{"compound": "β-Ga2O3 (C2/m) with Ta on 4.17% of the Ga sites (1.6×10²¹ cm⁻³)", "system": "periodic array of neutral dopants, site beside 6 O, at the undoped r2SCAN lattice, no spin-orbit coupling", "method": "TASK on r2SCAN geometries", "remark": "not checked against measurements; dopant states pin the Fermi level, so the carrier count is an estimate", "computed average position of the spin-majority impurity-derived gap band with respect to the valence band top [eV]": 4.00, "computed onset of the in-gap majority-spin impurity band (VBM set to zero) [eV]": 3.89, "computed upper limit of the majority-spin band of impurity gap states above the valence-band maximum (VBM) [eV]": 4.05, "occupancy of the majority-spin in-gap impurity band [%]": 100, "Ta character of the majority-spin in-gap impurity band [%]": 78, "percentage of the dopant-induced majority-spin band in the gap residing on the atoms next to tantalum [%]": 9}
{"compound": "Si(111), with one H on each top Si atom, then modified (added HCl: 1.7 per nm²)", "system": "recoil ejection of Cl from the surface, kick along the outward normal to the Cl atom, which has 1 Cl-Si bond to the surface and lies 0.26 Å below the highest atom, 1.15 nm² cell at 0 K, one trajectory after a recoil of 4.911 eV", "method": "r2SCAN molecular dynamics", "restoring force on Cl at 10.28 fs [eV/Å]": 2.64, "restoring force on Cl at 22.83 fs [eV/Å]": 2.27, "restoring force on Cl at 38.23 fs [eV/Å]": 1.73, "restoring force on Cl at 55.83 fs [eV/Å]": 0.98, "restoring force on Cl at 80.03 fs [eV/Å]": 0.37}
{"compound": "Hf(NEt2)4 adsorbed on W(110), with half a layer of O in threefold hollows (2×1)", "system": "coverage 0.59 × 10¹⁴ cm⁻², molecular state", "method": "vdW-DF2", "remark": "not checked against measurements", "E_ads (negative for stable adsorption) [eV]": -1.31}
{"compound": "aqueous-phase Si–N bond breaking by HF in silicon nitride modeled by the Si(NH2)2F-NHSiH3 cluster", "system": "explicit solvation by 4 further H2O, 1 mol dm⁻³ etchant, associative mechanism as an alternative to the lowest route found", "method": "PBE0-D3(BJ)/SMD//B3LYP-D4", "remark": "this method missed its lab check; ωB97M-V's Si-N barriers are far below those from measured etch rates", "overall free-energy barrier ΔG‡ (25 °C, largest climb from the reactants or any earlier minimum) [kJ mol⁻¹]": 63.4}
{"compound": "homogeneous gas-phase protolytic reaction between CuCl and H2O2 producing Cu(OOH) and HCl", "method": "ωB97M-V//ωB97X-D3(BJ)", "remark": "this method missed its lab check on transition metals' reaction enthalpies", "enthalpy change of the reaction at 298 K [kJ mol⁻¹]": 116.4, "free enthalpy of reaction ΔrG at 100 °C and 1 bar [kJ mol⁻¹]": 113.9, "free enthalpy of reaction ΔrG at 200 °C and 1 bar [kJ mol⁻¹]": 113.1, "free enthalpy of reaction ΔrG at 300 °C and 1 bar [kJ mol⁻¹]": 112.1, "free enthalpy of reaction ΔrG at 400 °C and 1 bar [kJ mol⁻¹]": 111.0}
{"compound": "YAl3", "space_group": "#194", "system": "vacancy-mediated Al self-diffusion jump, jump distance 3.56 Å, fractional displacement (0.57, 0.57, 0)", "method": "r2SCAN + a wind-force scattering model", "remark": "this method missed its lab check; its sign is often wrong in transition metals", "electron-wind parameter K = ρZ_wind for I ∥ jump vector, counted negative when the wind drives the atom along the electron flow [μΩ cm]": -195}
{"compound": "amorphous InGaZnO4 of low density (5.53 g/cm³)", "system": "O atom (neighbours Zn at 2.05 Å (which has 4 O), In at 2.12 Å (5 O), In at 2.18 Å (3 O), In at 2.22 Å (6 O); 2.9 Å from the defect) at an O vacancy holding one H (charge 0; as H on metal; the missing O was bonded to 3 In and 1 Ga; nearest metals Ga at 1.9 Å, In at 2.3 Å, In at 2.5 Å, In at 2.8 Å and In at 2.9 Å)", "method": "HSE06 on r2SCAN geometries", "remark": "not checked against measurements; a learned potential made the glass; this form is never the stable one in HSE06", "¹⁷O a_iso [MHz]": -51.9, "smallest-magnitude principal value of the ¹⁷O hyperfine tensor [MHz]": -39.5, "intermediate-magnitude principal component of the oxygen-17 hyperfine interaction [MHz]": -39.9, "¹⁷O hyperfine principal value (largest in magnitude) [MHz]": -76.4}
{"compound": "amorphous SiO2 containing one OH for every six silicon atoms (simulated as Si36O75H6)", "system": "reaction Si-O + HF → Si-F + H-O of one molecule with one Si-O bond, for one 1.64 Å Si–O bond chosen for its low-energy transition state, attacked Si coordinated by 4 O, leaving O by 2 Si, Si–O–Si angle 120°", "method": "r2SCAN+rVV10", "remark": "this method missed its lab check on reaction energies; the glass is a bond-switching model; counted from a lower form of the glass", "net reaction energy E_rxn (reference: molecule in vacuum and empty glass matrix, negative values favorable) [eV]": -0.69}
{"compound": "supported Mo_4 cluster on bare TaC(100)", "system": "most stable structure that is 3D or stands on the surface", "method": "r2SCAN+rVV10", "shortest Mo-Mo distance in the cluster [angstrom]": 2.32, "d_min to surface C [angstrom]": 1.97, "net Bader charge of the cluster [e]": 0.54, "cluster-projected net spin moment, Hirshfeld scheme [Bohr magnetons]": 0.9, "cluster adhesion energy referenced to the unrelaxed gas-phase cluster in its supported shape (positive means bound) [eV]": 8.76}
{"compound": "vacancy-compensated Ba-doped Pca2₁ HfO2, Ba on 3.12% of cation sites and vacancies on 1.56% of O sites", "system": "zero stress, one Hf31BaO63 SQS supercell, best unconstrained minimum-energy path found for switching 32 f.u.", "method": "LDA", "remark": "not checked against measurements", "polarization switching barrier [meV per formula unit]": 53.8}
{"compound": "a-GaZnO (Ga:Zn = 5:1)", "system": "O atom (bonded to 3 Ga; 3.99 Å from the defect) at an O vacancy holding one H (charge -1; as H on metal; the missing O was bonded to 3 Ga; nearest metals Ga at 1.5 Å, Ga at 1.7 Å, Ga at 2.1 Å, Ga at 3.2 Å and Ga at 3.4 Å)", "method": "LAK on r2SCAN geometries", "remark": "such values missed their lab check; a learned potential made the glass; metals trap two of the electrons, and in HSE06 such forms are almost never as stable as charge +1", "electric quadrupole coupling constant C_Q of the O-17 nucleus [MHz]": 5.44}
{"compound": "low-k organosilicate glass (SiCOH) with a 2:3 CH3:Si ratio (Si27C18O45H54 supercell)", "system": "reaction Si-O + HBr → Si-Br + H-O of one molecule with one Si-O bond, for one representative 1.62 Å Si–O bond, attacked Si coordinated by 4 O, leaving O by 2 Si, Si–O–Si angle 139°", "method": "transition-state theory on r2SCAN+rVV10", "remark": "not checked against measurements; the glass is a bond-switching model; rough, as the saddle's unstable mode wasn't resolved; no tunnelling or back reaction", "decadic logarithm of the kinetic prefactor in s⁻¹ with the zero-point vibrational term at 25 °C": 10.9, "base-10 logarithm of the unimolecular rate constant in s⁻¹ for reaction of the pre-reactive complex at 400 °C": -0.3, "base-10 logarithm of the per-bond reaction rate in s⁻¹ under equilibrium with the gas phase (p = 1 bar, T = 400 °C)": -4.9, "decadic logarithm of the kinetic prefactor in s⁻¹ with the zero-point vibrational term at 400 °C": 11.4, "base-10 logarithm of the unimolecular rate constant in s⁻¹ for reaction of the pre-reactive complex at 900 °C": 4.8, "base-10 logarithm of the per-bond reaction rate in s⁻¹ under equilibrium with the gas phase (p = 1 bar, T = 900 °C)": -0.6}